Simulation summary

Formula  Space group  Method  Formation enthalpy [eV per atom]
RuPt2Ag  P4/mmm, #123  r²SCAN  0.01
Sr2PtCu  R3m, #160  r²SCAN  -0.52